First-principles data

When a Si atom (bonded to 4 O, and to O of the surface) of intact adsorbed Si(OEt)4 on amorphous InGaZnO4 surface with OH at an areal density of 6.9 nm⁻² (adsorbed at an areal density of 0.86/nm²) is calculated with PBEsol ΔSCF on r²SCAN+rVV10 geometries (remark: not checked against measurements; one small patch, and a learned potential made the glass; the surface is metastable, as it has a lower form; partly dissociated, with a bond stretched by over 18%; a bond of the surface opens), the core-level Si 2p3/2 binding-energy shift (relative to Si bonded to 4 O in gaseous Si(OEt)4) is -0.73 eV.

When an O atom (neighbours Ga at 1.83 Å (which has 3 O), Zn at 2.04 Å (4 O), Zn at 2.12 Å (4 O), Zn at 2.21 Å (3 O); 2.49 Å from the defect) at an O vacancy (charge 0; the missing O was bonded to 1 Ga and 3 Zn; nearest metals Zn at 1.4 Å, Zn at 1.6 Å, Zn at 2.0 Å, Ga at 2.5 Å and Zn at 2.9 Å) in amorphous phase of In-Ga-Zn-O with 1:3:6 cation stoichiometry is calculated with r²SCAN ΔSCF (remark: not checked against measurements; a learned potential made the glass), the O 1s XPS binding energy shift vs. the mean over O atoms in the defect-free film is 0.33 eV.

When wurtzite AlN with 4.17% Li and 8.33% Si on the cation sublattice (zero external stress, random alloy modelled by one Al42Si4Li2N48 SQS, no domain walls) is calculated with DFT-HSE06 (remark: not checked against measurements), the C11 is 392 GPa, the C12 is 134 GPa, the C13 is 106 GPa, the C33 is 371 GPa and the C44 is 121 GPa.

We ran PBEsol (partly with r²SCAN force constants) + T-matrix and Boltzmann transport on a substitutional beryllium impurity at the hafnium site in baddeleyite-type hafnium(IV) oxide (q = -2, Be relaxed off-site to a vacancy–interstitial-like geometry, no electron–phonon scattering, defect density 1e20 cm⁻³) (remark: the same calculation in r2SCAN missed its lab check on dopants that give free carriers; the host's anharmonic force constants fit less well than usual) and found that its average phonon-defect relaxation rate 1/τ at 1.5 THz, mass mismatch only is 0.92 ns⁻¹, its average phonon-defect relaxation rate 1/τ at 2 THz, mass mismatch only is 2.7 ns⁻¹, its average phonon-defect relaxation rate 1/τ at 3 THz, mass mismatch only is 14 ns⁻¹, its average phonon-defect relaxation rate 1/τ at 4 THz, mass mismatch only is 39 ns⁻¹, its average phonon-defect relaxation rate 1/τ at 6 THz, mass mismatch only is 52 ns⁻¹ and its average phonon-defect relaxation rate 1/τ at 8 THz, mass mismatch only is 15 ns⁻¹.

We ran ωB97M-V//ωB97X-D3(BJ) on the gas-phase ion-pair formation e⁻ + SiMe3(NHSiMe3) → SiMe3⁺ + NHSiMe3⁻ + e⁻ (remark: not checked against measurements) and found that its thermochemical threshold at 0 K is 9.29 eV.

When gaseous CF3C≡CH (name: 3,3,3-trifluoropropyne) is calculated with ωB97M-V//ωB97X-D3(BJ) (remark: the ion is at best metastable), the EA_ad is -0.13 eV.

When the dissociative attachment process e + CH2Br → Br + CH2⁻ in the gas phase is calculated with ωB97M-V//ωB97X-D3(BJ) (remark: not checked against measurements), the thermochemical threshold at 0 K is 2.70 eV.

We ran rev-vdW-DF2 on B in place of one Al atom 2.2 Å below the Al/Rh-terminated RhAl(110) surface (remark: this method missed its lab check on pure metals) and found that its substitutional impurity formation energy (μ_B set by gaseous BH3 minus 3/2 H2, μ_Al by bulk solid Al) is 1.44 eV and its segregation energy E_seg with respect to the same type of site at a depth of 4.3 Å (negative if this site is favoured) is -0.29 eV.

When the surface reaction cyclo[C(CH2CH3)(O)CCCHCH](a) → CH3CH2C(C)(O)CHCHC(a) on the Rh(211) facet is calculated with rev-vdW-DF2 (remark: this method missed its lab check), the Ea from the adsorbed reactant is 0.52 eV.

We ran PBEsol on HSE06 geometries on interstitial oxygen paired with a silicon vacancy in beta-trisilicon tetranitride [P63/m] (charge -3, spin 1/2, about Cs symmetry, nucleus: O with 1 N at 1.33 Å, part of the defect and with the most spin) and found that its isotropic hyperfine interaction with the oxygen-17 nucleus is -30.2 MHz, its anisotropic part b of the ¹⁷O hyperfine interaction (A∥ = a_iso + 2b) is -84.6 MHz, its ¹⁷O quadrupole coupling constant is 13.9 MHz and its site spin magnetisation (Voronoi-cell integration) is 0.507 electrons.

We ran DFT (LDA) on wurtzite GaN with Sc on 8.33% of the cation sites ((0001) film at +2% biaxial strain, one quasi-random Ga44Sc4N48 cell) (remark: not checked against measurements) and found that its a is 3.244 angstrom and its lattice constant c is 5.087 angstrom.

When the aqueous cleavage of the Si-Si bond of Si(OH)3-SiH2BH3⁻ (a cluster model of boron-doped silicon) by HF (3 extra explicit H2O, [etchant] = 1 M, associative pathway) is calculated with ωB97M-V/SMD//B3LYP-D4 (remark: this method missed its lab check), the gas-phase electronic energy term in the Gibbs free energy barrier ΔG‡ at 25 °C is 108.8 kJ/mol, the continuum solvation correction ΔΔG_solv to the free-energy barrier at 25 °C is -4.0 kJ/mol, the ΔZPE term of the free-energy barrier ΔG‡ at 25 °C is 10.9 kJ/mol, the thermal contribution to the activation enthalpy (excluding zero-point energy) at 25 °C is -5.2 kJ/mol and the −TΔS contribution to ΔG‡ at 25 °C is 61.4 kJ/mol.

When a single Rh adatom on Ir(100) is calculated with r²SCAN+rVV10, the shortest distance to an Ir atom at the most stable adsorption site is 2.56 angstrom, the adsorption height at the most stable site, measured from the clean surface's topmost atom is 1.71 angstrom, the Bader charge in the most favourable adsorption site is 0.07 e and the absolute Hirshfeld spin moment of the adatom at its most stable site is 0.00 μ_B.

When the reaction Ru(C6H6)(chd)* → Ru(cyclo[CCHCHCHCHCH])(chd)* + H* on Ru(0001) precovered with 7.5 H per nm² (1.59 nm² cell, chd: 1,3-cyclohexadiene) is calculated with optB88-vdW//rev-vdW-DF2 (remark: the same calculation in rev-vdW-DF2 missed its lab check on clean surfaces' barriers; any barrier to entering the layer is left out), the TS energy vs. gas-phase reactant is -0.70 eV.

We ran DD-RSH-CAM on a substitutional potassium impurity at the titanium site in rutile (titanium(IV) oxide) and found that its d_min(K–O), q = +1 is 2.28 angstrom, its off-center displacement of K (charge state +1) is 1.13 angstrom, its d_min(K–O), q = -1 is 2.31 angstrom, its off-center displacement of K (charge state -1) is 0.59 angstrom, its d_min(K–O), q = -3 is 2.28 angstrom and its off-center displacement of K (charge state -3) is 0.10 angstrom.

We ran DFT-r2SCAN on interstitial Sc in ScAl [Pm-3m] (Sc-Sc dumbbell on Sc's site, oriented about ⟨101⟩) and found that its relaxation volume in a 108-site supercell is 34.3 Å3, its Bader charge of the Sc interstitial is 0.72 e and its magnetic moment of the interstitial Sc atom is 0.23 μ_B.